compound  system  theory  result
second transition state in the aqueous cleavage of the Hf-N bond of Hf(NH2)3-NHHf(NH2)3 (a cluster model of a nitrogen-rich nitride of Hf) by HF  3 further explicit waters, etchant at 1 mol/L, a path on which the metal first binds the new group; at this point: Hf-N breaks  B3LYP-D4/C-PCM  internuclear distance of the scissile Hf–N bond to the leaving group 3.648 angstrom; absolute value of the imaginary frequency 72 1/cm
H* + TaHI4* → H2* + TaI4* on Al-terminated Al3Ta(110)  -  harmonic transition-state theory on RPBE//rev-vdW-DF2  log10 of the forward reaction rate per site in s⁻¹ at unit coverages and 200 °C 1.1; log10 of the forward reaction rate per site in s⁻¹ at unit coverages and 300 °C 3.2; log10 of the forward reaction rate per site in s⁻¹ at unit coverages and 400 °C 4.7; log10(k_rev/s⁻¹) at 300 °C, per site at unit coverages -1.2